Calculated properties

Sn$_3$VO$_5$ (Pmmn) by r2SCAN+U+rVV10 (remark: the magnetic order is undecided) => maximum on-site magnetic moment 0.71 μ_B, saturation magnetization 0.00 T, FM stabilisation energy against the most favourable competing order 0.0 meV per magnetic atom
KCr$_3$O$_8$ (C2/m) by r2SCAN+U => maximum on-site magnetic moment 2.30 μ_B, saturation magnetization 0.00 T, FM stabilisation energy against the most favourable competing order -6 meV per magnetic atom
CuHf2O5 (P-1) by r2SCAN => maximum on-site magnetic moment 0.64 μ_B, saturation magnetization 0.00 T, FM stabilisation energy against the most favourable competing order -36 meV per magnetic atom
Rb$_{13}$Fe$_{17}$O$_{32}$ (P1) by r2SCAN+U => maximum on-site magnetic moment 3.67 μ_B, saturation magnetization 0.05 T, FM stabilisation energy against the most favourable competing order -296 meV per magnetic atom
TiMn$_3$RuP$_4$ (C2/m) by r2SCAN+rVV10 => maximum on-site magnetic moment 3.57 μ_B, saturation magnetization 0.33 T, magnitude of the spin polarization at the Fermi level 28 %, FM stabilisation energy against the most favourable competing order -85 meV per magnetic atom
BaMnF$_6$ (R$\bar{3}$m) by r2SCAN+U (remark: the magnetic order is undecided) => maximum on-site magnetic moment 2.50 μ_B, saturation magnetization 0.32 T, FM stabilisation energy against the most favourable competing order 0.0 meV per magnetic atom
Ba3Mn2As2Te2 (R-3m) by r2SCAN+rVV10 => maximum on-site magnetic moment 4.16 μ_B, saturation magnetization 0.00 T, FM stabilisation energy against the most favourable competing order -212 meV per magnetic atom
Sc3TiMnP5 (R3m) by r2SCAN+rVV10 (remark: the magnetic order is undecided) => maximum on-site magnetic moment 3.42 μ_B, saturation magnetization 0.23 T, magnitude of the spin polarization at the Fermi level 0.00 %, FM stabilisation energy against the most favourable competing order 0.0 meV per magnetic atom
ScTi2Mn (Pmmn) by r2SCAN => maximum on-site magnetic moment 3.89 μ_B, saturation magnetization 0.03 T, magnitude of the spin polarization at the Fermi level 39 %
SrMo$_2$O$_4$ (P4/mmm) by r2SCAN+rVV10 => maximum on-site magnetic moment 0.73 μ_B, saturation magnetization 0.00 T, magnitude of the spin polarization at the Fermi level 0.00 %, FM stabilisation energy against the most favourable competing order -48 meV per magnetic atom
Ti3VNi2 (Fd-3m) by r2SCAN (remark: the magnetic order is undecided) => maximum on-site magnetic moment 0.55 μ_B, saturation magnetization 0.37 T, magnitude of the spin polarization at the Fermi level 30 %, FM stabilisation energy against the most favourable competing order 3 meV per magnetic atom
MnSc$_2$AlO$_6$ (P$\bar{6}$m2) by r2SCAN+U (remark: the magnetic order is undecided) => maximum on-site magnetic moment 3.18 μ_B, saturation magnetization 0.00 T
CeMnFeB$_6$ (Pmmm) by r2SCAN => maximum on-site magnetic moment 1.83 μ_B, saturation magnetization 0.01 T, magnitude of the spin polarization at the Fermi level 28 %, FM stabilisation energy against the most favourable competing order -86 meV per magnetic atom
niobium dioxide (P$\bar{1}$) by r2SCANh (remark: the magnetic order is undecided) => maximum on-site magnetic moment 0.32 μ_B, saturation magnetization 0.03 T, FM stabilisation energy against the most favourable competing order 0.0 meV per magnetic atom
CrGe$_4$ (P$\bar{3}$m1) by r2SCAN => maximum on-site magnetic moment 2.40 μ_B, saturation magnetization 0.00 T, magnitude of the spin polarization at the Fermi level 0.00 %
TiNbMn$_4$Sb$_2$ (P4/mmm) by r2SCAN => maximum on-site magnetic moment 3.61 μ_B, saturation magnetization 0.94 T, magnitude of the spin polarization at the Fermi level 36 %
Bi$_2$NiHfO$_6$ (R$\bar{3}$m) by r2SCAN+U+rVV10 => maximum on-site magnetic moment 1.71 μ_B, saturation magnetization 0.00 T, FM stabilisation energy against the most favourable competing order -6 meV per magnetic atom
PtCrO$_4$ (I4$_1$md) by r2SCAN => maximum on-site magnetic moment 1.94 μ_B, saturation magnetization 0.38 T, magnitude of the spin polarization at the Fermi level 100 %, FM stabilisation energy against the most favourable competing order 47 meV per magnetic atom
Ti$_2$WO$_6$ (P$\bar{4}$2$_1$m) by r2SCAN+U => maximum on-site magnetic moment 1.00 μ_B, saturation magnetization 0.00 T, magnitude of the spin polarization at the Fermi level 0.00 %
HfCuAg2 (P4) by r2SCAN (remark: the magnetic order is undecided) => maximum on-site magnetic moment 0.09 μ_B, saturation magnetization 0.01 T, magnitude of the spin polarization at the Fermi level 5 %, FM stabilisation energy against the most favourable competing order 1 meV per magnetic atom
BiBeRuO$_5$ (P$\bar{1}$) by r2SCAN => maximum on-site magnetic moment 1.31 μ_B, saturation magnetization 0.00 T, FM stabilisation energy against the most favourable competing order -159 meV per magnetic atom
Hf$_2$Mn$_3$Ge (R$\bar{3}$m) by r2SCAN => maximum on-site magnetic moment 3.01 μ_B, saturation magnetization 0.20 T, magnitude of the spin polarization at the Fermi level 18 %, FM stabilisation energy against the most favourable competing order -61 meV per magnetic atom
Hf$_3$Fe$_3$Ga$_2$Si (P$\bar{6}$2m) by r2SCAN => maximum on-site magnetic moment 2.20 μ_B, saturation magnetization 0.00 T, magnitude of the spin polarization at the Fermi level 0.00 %, FM stabilisation energy against the most favourable competing order -44 meV per magnetic atom
LaCo$_2$As$_3$ (Amm2) by r2SCAN+rVV10 => maximum on-site magnetic moment 1.02 μ_B, saturation magnetization 0.00 T, magnitude of the spin polarization at the Fermi level 0.00 %, FM stabilisation energy against the most favourable competing order -48 meV per magnetic atom